Simulation summary

Mg14MnSb [P-6m2, #187]; r²SCAN; sizes of spin moments (with spin-orbit coupling, Mn) 4.21 μB
K4NaPa3S8 [R-3m]; r2SCAN+rVV10; sizes of spin moments (with spin-orbit coupling, Pa) 0.95 μB; net spin moment (with spin-orbit coupling) 3.75 μB per formula unit
FeIr6Ga5 [Immm]; r²SCAN; sizes of spin moments (with spin-orbit coupling, Fe) 3.36 μB; net spin moment (with spin-orbit coupling) 4.35 μB per formula unit
Mn3Pt12Sb [P4/mmm]; r²SCAN; sizes of spin moments (with spin-orbit coupling, Mn) 4.08 μB
Br5ClTl2V [I4mm, #107]; r2SCAN+U+rVV10; sizes of spin moments (with spin-orbit coupling, V) 1.00 μB
O8V4Yb [P21/c, #14]; r2SCAN+U; sizes of spin moments (with spin-orbit coupling, Yb) 0.61 μB; net spin moment (with spin-orbit coupling) 6.10 μB per formula unit
Am2O6Th [P-3m1, #164]; r²SCAN; sizes of spin moments (with spin-orbit coupling, Am) 4.62 μB; net spin moment (with spin-orbit coupling) 9.67 μB per formula unit
AuPd3 [Imm2, #44]; r²SCAN; sizes of spin moments (with spin-orbit coupling, Pd) 0.26 μB; net spin moment (with spin-orbit coupling) 0.76 μB per formula unit
Na2PuSe4Sn [P2/m, #10]; r2SCAN+rVV10; sizes of spin moments (with spin-orbit coupling, Pu) 4.51 μB
O6PaPbW [P-31c, #163]; r²SCAN; sizes of spin moments (with spin-orbit coupling, Pa) 0.14 μB; sizes of spin moments (with spin-orbit coupling, W) 0.33 μB; net spin moment (with spin-orbit coupling) 0.92 μB per formula unit
LiUTiS4 [Imma]; r²SCAN; sizes of spin moments (with spin-orbit coupling, U) 1.84 μB; sizes of spin moments (with spin-orbit coupling, Ti) 0.74 μB; net spin moment (with spin-orbit coupling) 2.91 μB per formula unit
AuBaGdS3 [Cmcm, #63]; r²SCAN; sizes of spin moments (with spin-orbit coupling, Gd) 6.94 μB
O4PuSr2 [Pbam, #55]; r²SCAN; sizes of spin moments (with spin-orbit coupling, Pu) 3.33 μB
CoH8Li2Pa [P2/m, #10]; r²SCAN; sizes of spin moments (with spin-orbit coupling, Pa) 0.85 μB; sizes of spin moments (with spin-orbit coupling, Co) 0.54 μB; net spin moment (with spin-orbit coupling) 1.88 μB per formula unit
S8Sb3Tl3U [R-3m, #166]; r2SCAN+rVV10; sizes of spin moments (with spin-orbit coupling, U) 1.75 μB
BaNp2Rb2S7 [I4/mmm, #139]; r2SCAN+rVV10; sizes of spin moments (with spin-orbit coupling, Np) 2.08 μB
AuHfTi [P4/nmm, #129]; r²SCAN; sizes of spin moments (with spin-orbit coupling, Ti) 0.33 μB
FePt6V3 [P21/m, #11]; r²SCAN; sizes of spin moments (with spin-orbit coupling, Fe) 3.21 μB; net spin moment (with spin-orbit coupling) 0.24 μB per formula unit
FePtW2 [P4/mmm, #123]; r²SCAN; sizes of spin moments (with spin-orbit coupling, Fe) 2.45 μB
plutonium tetrabromide [C2/m, #12]; r2SCAN+rVV10; sizes of spin moments (with spin-orbit coupling, Pu) 3.83 μB; net spin moment (with spin-orbit coupling) 3.88 μB per formula unit
manganese(II) tungstate [C2/c, #15]; r2SCAN+U; sizes of spin moments (with spin-orbit coupling, Mn) 4.13 μB
KNiS3Sn [P21/m, #11]; r²SCAN; sizes of spin moments (with spin-orbit coupling, Ni) 0.77 μB
CFe2Ta4 [Fd-3m, #227]; r²SCAN; sizes of spin moments (with spin-orbit coupling, Fe) 2.26 μB
Ga20Pd11U4 [C2/m, #12]; r²SCAN; sizes of spin moments (with spin-orbit coupling, U) 2.25 μB